Simulation summary

| crystal | system | method | remark | adsorption-induced vacuum level shift ΔE_vac (relative to the surface without adsorbate) [eV] |
|---|---|---|---|---|
| non-crystalline SiO2 carrying 4.1 OH per nm² of surface | intact adsorbed SiMe3Cl, adsorption density 0.69 nm⁻² | r2SCAN on r2SCAN+rVV10 geometries | one small patch, and a learned potential made the glass; the surface is metastable, as it has a lower form | -0.01 |
| hydroxylated monoclinic HfO2 (-111) facet with 2.3 terminal OH and 2.3 μ-OH groups per nm² | intact adsorbed SiMe3(OMe), adsorption density 0.76 nm⁻² | r2SCAN on r2SCAN+rVV10 geometries | at best metastable, as a reacted form is lower | -0.74 |